At the GGA-PBEsol level, Ta2Nb2V3N7 (C2/m) shows a mean atomic volume of 9.7 Å³/atom.

According to GGA-PBE, SnPbCl4 (R-3m) (-3.6% (11-20) biaxial strain, out-of-plane dimension fixed) has a calculated bandgap energy of 2.82 eV.

According to PET-OMAD-S (machine-learned potential), Zn3STe2 (P-3m1) has an enthalpy of formation of -0.25 eV per atom.

According to r²SCAN, CsN2 (I4/mmm) (remark: without LO-TO splitting) has an ω_max(Γ) of 2016 cm^-1.

At the GGA-PBE level, TaNb4N5 (R-3m) (at 16 GPa) shows a density of states within about 0.2 eV of the Fermi energy of 0.431 states/eV per atom.

At the GGA-PBEsol level, SnHfO4 (R-3m) (remark: without LO-TO splitting) shows an ω_max(Γ) of 556 cm^-1.

According to PET-OMat-S (machine-learned potential), Al2CuPt (P4/mmm) has an elastic constant C44 of 78.30 GPa and a Hill-averaged Poisson ratio of 0.392.

According to LAK, Sc2CuSnN4 (P-6m2) (remark: doubtful: it includes the strain energy of another functional's geometry) has an enthalpy of formation of -0.62 eV per atom.

At the r²SCAN level, ZnCoSi2As2 (R3m) (remark: doubtful: it includes the strain energy of another functional's geometry) shows an enthalpy of formation of 0.16 eV per atom.

At the DFT-LDA level, Sn3BaO4 (Cm) shows a conduction-band effective mass of 0.46 m₀.

According to rVV10, vanadium(III) oxide chloride (Pmmn) has a softest optical mode frequency at q = 0 (negative if unstable) of 53.46 cm^-1.

At the GGA-PBEsol level, ordered Hf0.5Ti0.5N (P4/mmm) shows an elastic constant C13 of 111.0 GPa, an elastic constant C33 of 652.6 GPa, an elastic constant C44 of 143.0 GPa, a Hill-averaged Poisson ratio of 0.239, an isotropic aggregate V_P of 7.276 km s⁻¹ and a polycrystalline shear wave velocity of 4.262 km s⁻¹.

According to GGA-PBE, ordered Hf0.25Zr0.75O2 (Amm2) has a mean atomic volume of 11.5 Å³/atom.

At the GGA-PBEsol level, ordered W0.8Mo0.2 (R-3m) (+2% (0001) biaxial strain, out-of-plane dimension fixed) shows a softest optical mode frequency at q = 0 (negative if unstable) of 154.1 cm^-1.

According to MS2, AlGaBiInSb4 (Aem2) has a density of states within about 0.4 eV of the Fermi energy of 0.249 states/eV per atom.

According to GGA-PBEsol, an ultrathin sheet of ordered InTe0.25Se0.625S0.125 (-1.5% in-plane uniaxial strain perpendicular to the shortest lattice vector) has an ionization energy of 5.85 eV.